Calculated properties

At the transition-state theory on optB88-vdW//r2SCAN+rVV10 (no better than guessing on published processes) level, the initial uptake of trichloro(cyclopentadienyl)hafnium after the inhibitor acetylacetone (enol) (100 Pa; a layer with a one-molecule gap in each cell wherever it stays) on bare Cu(111) versus amorphous SiO2 with 4.1 OH per nm² (precursor at 10 Pa) (remark: r2SCAN+rVV10 missed its lab check on sticking probabilities; first steps on ideal surfaces, not a film's selectivity; one patch of a glass that a learned potential made; the limits are for a further step that takes 1 s or no time; the slab has a lower form; this approach missed its lab check on selectivity; uptake on Cu(111) is rough; uptake on SiO2 may be too low) shows a lower estimate of log10 of the relative uptake rate, Cu(111) vs. SiO₂, at T = 150 °C of -8.7, a lower estimate of log10 of the relative uptake rate, Cu(111) vs. SiO₂, at T = 250 °C of -9.6, a lower estimate of log10 of the relative uptake rate, Cu(111) vs. SiO₂, at T = 350 °C of -9.9, an upper limit of log10(R_Cu(111)/R_SiO₂) for uptake at 150 °C of 0.1, an upper limit of log10(R_Cu(111)/R_SiO₂) for uptake at 250 °C of 0.7 and an upper limit of log10(R_Cu(111)/R_SiO₂) for uptake at 350 °C of 1.0.